Computed values

YHfN2F (P-3m1) by DFT-r2SCAN → negative of the reaction energy with solid Cu 0.00 eV per Cu atom, first-step mass gain due to Cu uptake 0.0 %